Formula  Space group  System  Functional  Distance between the W-Si neighbours that the load stretches most (at 0% tensile strain) [Å]  Distance between the W-Si neighbours that the load stretches most (at 1% tensile strain) [Å]  Distance between the W-Si neighbours that the load stretches most (at 2.5% tensile strain) [Å]  Distance between the W-Si neighbours that the load stretches most (at 5% tensile strain) [Å]  Distance between the W-Si neighbours that the load stretches most (at 7.5% tensile strain) [Å]
tungsten disilicide (WSi2)  I4/mmm  C11b phase, tensile loading in the [001] direction with the other stresses relaxed, hydrostatic pressure fixed at 4 GPa, stress and strain measured from the hydrostatically loaded state  r²SCAN  2.598  2.625  2.666  2.737  2.810